reconstructed β-Si3N4(0001) surface, free of adsorbates, one impact of a neutral 25 eV O atom, incident at 90° to the surface plane, undeflected path 1.78 Å from N and 0.46 Å from Si, respectively 0.8 and 1.9 Å beneath the highest host atom, depth positive below that atom, target temperature 0 K
functional: r2SCAN molecular dynamics
remark: one trajectory, not a mean
instantaneous slab kinetic energy (t = 24.7 fs): 10.69 eV
instantaneous slab kinetic energy (t = 32.2 fs): 8.99 eV
instantaneous slab kinetic energy (t = 48.3 fs): 5.43 eV
instantaneous slab kinetic energy (t = 71.8 fs): 7.16 eV
instantaneous slab kinetic energy (t = 122.4 fs): 8.85 eV
instantaneous slab kinetic energy (t = 185.6 fs): 7.83 eV